At the hybrid DFT (HSE06) level, U4Si2Ge2O15N in #1 shows a computed E_gap (HOMO-LUMO) of 1.266 eV and a maximum spin magnetic moment on a single atom of 1.694 μ_B.

According to PBEsol+D3(BJ), a neutral In vacancy (VIn) (site 1 of 6) in In3Se2S in #156 (36-atom simulation cell) (remark: doubtful: the moment doesn't fit the electron count, so bands are partly filled on this k-mesh) has a computed E_gap (HOMO-LUMO) of 0.000 eV.

According to DFT (r2SCAN), a neutral In vacancy (VIn) in MgInBi in #216 (24-atom simulation cell) has a computed E_gap (HOMO-LUMO) of 0.000 eV.

At the hybrid DFT (HSE06) level, P substituting for S (next to 3 Mo) in WMoSTe3 in P3m1 (1 in 6) shows a computed E_gap (HOMO-LUMO) of 0.000 eV.

At the rVV10 level, C on the Se site (CSe) (3-fold site) in laitakarite (Bi4Se3) in #166 (1-in-12 replacement) (remark: doubtful: the moment doesn't fit the electron count, so bands are partly filled on this k-mesh) shows a computed E_gap (HOMO-LUMO) of 0.000 eV.

According to HISS+SOC, a neutral Ge vacancy (VGe) (site 2 of 2) in La8PtGe5 in #82 (28-atom simulation cell) (remark: doubtful) has a computed E_gap (HOMO-LUMO) of 0.142 eV.

According to vdW-DF-cx, Ge substituting for O (next to 1 Mg and 2 Mo) in wolframite-type MgMoO4 in P2/c (1 in 16) has a computed E_gap (HOMO-LUMO) of 0.202 eV.

At the hybrid DFT (HSE06) level, Al2BiSbO8 in #65 shows a computed E_gap (HOMO-LUMO) of 2.108 eV.

At the DFT (r2SCAN) level, ordered Hg0.25Zn0.75S0.25Te0.75 in #156 shows a computed E_gap (HOMO-LUMO) of 0.080 eV.

According to SCAN+rVV10, WMo2Cr in #216 (remark: doubtful: the moment doesn't fit the electron count, so bands are partly filled on this k-mesh) has a computed E_gap (HOMO-LUMO) of 0.000 eV.

According to TASK, a Co substitutional (CoSi) in lonsdaleite elemental silicon (1-in-36 replacement) has a computed E_gap (HOMO-LUMO) of 0.000 eV.

At the DFT (r2SCAN) level, Zn substituting for Ga (site 2 of 2) in InGaBAs3 in P1 (1 in 4) shows a computed E_gap (HOMO-LUMO) of 0.000 eV.

According to r2SCAN+SOC, In8PAs6Sb in Fmm2 has a computed E_gap (HOMO-LUMO) of 0.000 eV.

According to optPBE-vdW, a neutral Ga vacancy (site 1 of 6) in InGa3TeSe3 in P1 (32-atom cell) has a computed E_gap (HOMO-LUMO) of 0.000 eV.

According to hybrid DFT (HSE06), Hf on the Sc site (HfSc) (site 1 of 4) in ordered Sc0.5In0.375Al0.125N in #160 (25% Hf doping) has a computed E_gap (HOMO-LUMO) of 0.000 eV.

At the hybrid DFT (HSE06) level, a neutral Ge-on-Sn antisite defect (GeSn) (site 1 of 3) in ordered Sn0.5Ge0.5 in #187 (36-atom simulation cell) shows a computed E_gap (HOMO-LUMO) of 0.000 eV.

At the hybrid DFT (HSE06) level, Ga on the Mg site (GaMg) (site 3 of 3) in ordered Mg0.375Cd0.25Zn0.375S in #6 (1-in-6 replacement) shows a computed E_gap (HOMO-LUMO) of 0.000 eV.

According to vdW-DF-cx, Al on the Ga site (AlGa) (next to 4 N) in Ga2NP in #160 (1-in-16 replacement) has a computed E_gap (HOMO-LUMO) of 0.000 eV.

At the DFT (LDA) level, a neutral Cd-on-Te antisite (site 6 of 6) in CdHgTe2 in P3m1 (36-atom cell) shows a computed E_gap (HOMO-LUMO) of 0.000 eV.

According to SG4, O substituting for S in Ag2CdSnS2Se2 in Fmm2 (1 in 8) (remark: doubtful: the k-points may have missed a band edge, or a crossing of bands) has a computed E_gap (HOMO-LUMO) of 0.042 eV.

At the OFR2 level, Sb substituting for Ge (site 7 of 9) in Sn2Ge9Si in P3m1 (1 in 36) shows a computed E_gap (HOMO-LUMO) of 0.000 eV.

According to hybrid DFT (HSE06), MnIn2GeO6 in #146 has a computed E_gap (HOMO-LUMO) of 1.826 eV and a maximum spin magnetic moment on a single atom of 4.568 μ_B.

At the DD-r2SCANH level, Mn on the Cr site (MnCr) (site 1 of 2) in CaCr2HfO6 in #146 (1-in-8 replacement) shows a computed E_gap (HOMO-LUMO) of 2.403 eV, a total magnetic moment per cell of 1 μ_B and a maximum spin magnetic moment on a single atom of 3.466 μ_B.

At the HSE06+D3(BJ) level, Cd substituting for Bi (next to 3 Bi) in Bi3Te2S in P-3m1 (1 in 18) shows a computed E_gap (HOMO-LUMO) of 0.000 eV.